crystal	symmetry	theory	result
TlVBr2F	P4/mmm	DFT-HSE06	theoretical E$_g$ (direct) 2.06 eV; theoretical band gap including spin-orbit coupling 1.75 eV
rhombohedral Y$_3$In$_3$HfSe$_8$	R-3m	r2SCAN+rVV10	theoretical E$_g$ (direct) 0.32 eV; theoretical band gap including spin-orbit coupling 0.30 eV
elpasolite Rb$_2$KYF$_6$	Fm-3m	DFT-r2SCAN	theoretical E$_g$ (direct) 7.02 eV
orthorhombic Ba$_2$SnBi$_2$	Cmc2$_1$	DFT-HSE06	theoretical E$_g$ (direct) 0.60 eV; theoretical band gap including spin-orbit coupling 0.00 eV
rhombohedral CeBiSe$_2$F$_2$	R-3m	DFT-HSE06	theoretical E$_g$ (direct) 2.56 eV
Na3BaSr2As2P	Amm2	DFT-HSE06	theoretical E$_g$ (direct) 1.76 eV; theoretical band gap including spin-orbit coupling 1.74 eV
triclinic NaMnBr$_5$	P-1	r2SCAN+U+rVV10	theoretical E$_g$ (direct) 0.22 eV
orthorhombic Na$_5$TcO$_4$F$_2$	Amm2	DFT-HSE06	theoretical E$_g$ (direct) 2.92 eV